Computed values

Formula & Space group & Method & Average volume per atom [A^3/atom] \\
\hline
SnSi3S4Te4 & P1 & r²SCAN+D3(BJ) & 30 \\
NbRhO4 & I4_1md, No. 109 & DFT-PBEsol & 11 \\
Ga2AgPd8 & C2/m, No. 12 & DFT-r2SCAN & 15 \\
Mo2Hf2C3 & C2/m, No. 12 & r²SCAN+rVV10 & 13 \\
Hf2NiGe2 & C2/m & DFT-r2SCAN & 16 \\
ZrLi2Na2SO3 & Cm, No. 8 & MACE-MPA-0+D3(BJ) (machine-learned potential) & 13 \\
ordered Hf0.5ZrTi0.5CN & C2/m, No. 12 & DFT-r2SCAN & 12 \\
HgZn2S3 & Cmc2_1, No. 36 & DFT-PBEsol & 21 \\